Within PBEsol at r²SCAN's lattice, C on O's site next to interstitial H in α-quartz SiO2 in P3221 (charge +1, C1 symmetry, local vibrational mode: the only one, mainly a stretch of C-H) is found to have a harmonic frequency of 3007 cm-1. Within r²SCAN+rVV10, the band of the wag of H bonded to B and Si (mixed with the motion of the slab's own bonds; twist of BH2 bonded to two Si; one mode per cell) at the reacting site after the step B2H6(g) → BH3* + BH3(g) (at the two atoms of one dimer (bare Si and bare Si)) on otherwise H-covered Si(001)-2×1 (2.4 nm² cell) (remark: the product may have lower forms; less sure, as it couples to atoms that were held) is found to have a harmonic vibrational frequency of 474 cm-1 and a harmonic frequency with H replaced by D of 412 cm-1.